Computed values

- CoGeRuSi, slab cut parallel to the (100) plane, around 14 Å in thickness, indices relative to the ordered structure's axes, outermost Ge exchanged for Pb: r²SCAN calculated energy gap 0.00 eV
- ordered In0.75Al0.25N [#156], substitutional Zn impurity at the Al site (Zn_Al), 1 out of 4: GGA-PBE lattice parameter a 3.478 angstrom, cell length c 11.32 angstrom, mean dopant–neighbour distance over the 4 closest atoms 2.155 angstrom, volumetric strain based on volume per atom 0.859 %
- Zn3F2Br4 [I4/mmm]: LDA ΔEf -1.43 eV/atom
- ε-Cu3Sn [#59], (100) facet, film 4.3 angstroms in thickness: PBE+D3(BJ) DOS within ~0.2 eV of EF 0.487 states/eV per atom
- ordered Ge1.5Si1.5N4 [#146], neutral vacancy on the Si sublattice (V_Si), 28-atom host supercell: HSE calculated maximum gap around the Fermi energy 1.828 eV, calculated occupied-unoccupied gap 1.474 eV, net spin magnetization integrated over the cell 4 Bohr magnetons, largest atomic spin magnetic moment 0.569 Bohr magnetons
- ordered Si0.5Ge0.5O2 [#4], (100) facet, film 4.3 angstroms in thickness: GGA-PBEsol surface energy per unit area 0.47 J/m2
- L10 NiFe [P4/mmm], (110) surface, 8.7 Å film: PET-OMat-S (machine-learned potential) surface energy per unit area 2.48 J/m2
- Ag4O4W [#139], (001) facet, film 9.7 angstroms in thickness: r²SCAN valence band maximum below the vacuum level 5.41 eV